Computed values

| compound | case | method | remark | electric-field-induced polarisation at 1 MV/cm along the softer of the two film-normal directions [μC/cm²] | out-of-plane energy storage density at 1 MV/cm (softer polarity) [J/cm³] |
|---|---|---|---|---|---|
| perovskite SrTiO3 | (110) film at 0% biaxial strain, space group Cm, pseudocubic axes a ≤ b, single domain at 0 K and fixed strain | DFT (LDA) | the same calculation in r2SCAN+rVV10 missed its lab check; functionals disagree on how polar it is; the cell is polar, so this may be a frozen ferroelectric's response; its symmetry isn't settled; r2SCAN+rVV10 missed a lab check of how strain shifts anatase's soft mode; omits the quantum motion that keeps real SrTiO3 non-polar | 21.10 | 7.86 |
| rutile TiO2 with 2 Ti replaced by Al and 1 oxygen vacancy in a supercell of 8 formula units | single-domain epitaxial (110) film at 0 K, biaxial strain of -2%, fixed cell, most stable of the arrangements tested, Cm phase, ideal rutile frame with a ≤ b | DFT (LDA) | the same calculation in r2SCAN+rVV10 missed its lab check; r2SCAN+rVV10 missed a lab check of how strain shifts anatase's soft mode; undoped rutile TiO2 comes out much too soft | 2.20 | 1.11 |